formula  space group  method  volume [Å³/atom]
Zr$_{2}$TiGeO$_{8}$  Imm2  r²SCAN  11.4